DFT results

Q: What does r2SCAN+rVV10 give for Np<sub>2</sub>LiK<sub>3</sub>S<sub>6</sub> in C2/m, No. 12?
A: The E above hull is 1 meV per atom, the energy of cohesion is 4.48 eV per atom, the density ρ is 4.31 g/cm^3 and the SOC-corrected formation energy is -1.749 eV per atom.